DFT results

* Ba4Tl3InAs4 [Cm, no. 8]: DFT (PBEsol) lattice constant a 22.97 Å, lattice constant b 4.578 Å, lattice constant c 7.930 Å, density 6.693 g/cm³, mean distance to the nearest neighbour 2.998 Å, β of the conventional cell 110.2 °
* CdTl4P4S [R3m], at 1 GPa: DFT (PBEsol) lowest optical phonon at the zone centre (negative if imaginary) 24.50 cm⁻¹
* MgLuPdAg [F-43m, no. 216]: DFT (PBEsol) lowest optical phonon at the zone centre (negative if imaginary) 82.24 cm⁻¹, electron-phonon coupling constant λ 0.499, electrons' mean free path at 300 K 6.667 nm
* GaSn3C3N [Pm, no. 6]: r2SCAN meta-GGA (remark: without LO-TO splitting) highest zone-center phonon 700 cm⁻¹